Computed values

hexagonal BaMgOPo (P6_3mc) by DFT-PBEsol -> hole effective mass mh* harmonically averaged over directions 0.364 m0, Voigt–Reuss–Hill shear modulus 19.61 GPa, E_Hill 50.73 GPa, elastic modulus C11 69.09 GPa, elastic modulus C12 36.05 GPa
CsBiS2 (R3m) by MACE-MPA-0 (machine-learned potential) -> lowest zone-centre optic mode frequency (negative when imaginary) 37.84 cm⁻¹
orthorhombic InMgSc2 (Pmmm) by hybrid DFT (HSE06) (remark: doubtful) -> mean Fermi speed 4.002 10⁵ m/s
orthorhombic FH2KNa2 (Amm2) by DFT (r2SCAN) -> average nearest-neighbor distance around Na (CN = 6) 2.492 Å